DFT results

| compound | space group | theory | remark | density of states within about 0.2 eV of the Fermi level [states/eV per atom] |
|---|---|---|---|---|
| BiTaS4 | Cm | PBE | doubtful | 0.269 |